First-principles data

r²SCAN predicts that a Zn atom (bonded to 4 O; 3.87 Å from the defect) at an O vacancy holding one H (charge -1; as H on metal; the missing O was bonded to 1 In, 1 Ga and 2 Zn; nearest metals Ga at 1.7 Å, Zn at 2.0 Å, Zn at 2.4 Å, In at 3.1 Å and Ga at 3.2 Å) in amorphous InGaZnO4 (remark: not checked against measurements; a learned potential made the glass; it may ionize in a larger cell; metals trap two of the electrons, and in HSE06 such forms are almost never as stable as charge +1; without the cell's charged background, about 0.2 eV higher per unit of positive charge; with the core hole its sign may differ) has a Zn 1s XPS binding energy shift (initial-state approximation) referenced to the mean of all Zn sites in the defect-free film of 0.10 eV and a Zn 1s binding energy shift without final-state effects, relative to the same atom in the absence of the defect of -0.21 eV.